First-principles data

We ran r2SCAN meta-GGA on Zr4CN3 in R-3m and found that its r2SCAN Fermi-surface spread of the superconducting gap Δk, including any spin-orbit correction is 50 %, its London magnetic penetration depth of the defect-free crystal (r2SCAN plus any SOC correction) is 37 nm, its clean-limit coherence length (r2SCAN, with any SOC correction) is 92 nm, its product λ⟨ω²⟩ of EPC constant and mean square phonon frequency in r2SCAN, with any SOC correction is 1116 meV² and its logarithmic average phonon frequency ω_log in r2SCAN, including any spin-orbit correction is 31.6 meV.

When Tc2Si in I4/mmm is calculated with r2SCAN meta-GGA, the r2SCAN Fermi-surface spread of the superconducting gap Δk, including any spin-orbit correction is 60 %, the London magnetic penetration depth of the defect-free crystal (r2SCAN plus any SOC correction) is 38 nm, the clean-limit coherence length (r2SCAN, with any SOC correction) is 633 nm, the product λ⟨ω²⟩ of EPC constant and mean square phonon frequency in r2SCAN, with any SOC correction is 353 meV² and the logarithmic average phonon frequency ω_log in r2SCAN, including any spin-orbit correction is 25.5 meV.

We ran r2SCAN meta-GGA on Sc3GeN2 in P63/mmc and found that its r2SCAN Fermi-surface spread of the superconducting gap Δk, including any spin-orbit correction is 245 %, its London magnetic penetration depth of the defect-free crystal (r2SCAN plus any SOC correction) is 64 nm, its clean-limit coherence length (r2SCAN, with any SOC correction) is 2846 nm, its product λ⟨ω²⟩ of EPC constant and mean square phonon frequency in r2SCAN, with any SOC correction is 217 meV² and its logarithmic average phonon frequency ω_log in r2SCAN, including any spin-orbit correction is 11.1 meV.

We ran r2SCAN meta-GGA on CaTi4Rh5 in P4/mmm and found that its r2SCAN Fermi-surface spread of the superconducting gap Δk, including any spin-orbit correction is 106 %, its London magnetic penetration depth of the defect-free crystal (r2SCAN plus any SOC correction) is 95 nm, its clean-limit coherence length (r2SCAN, with any SOC correction) is 16 nm, its electron–phonon coupling constant times mean square phonon energy is 192.2 meV² and its logarithmic average phonon frequency ω_log in r2SCAN, including any spin-orbit correction is 9.1 meV.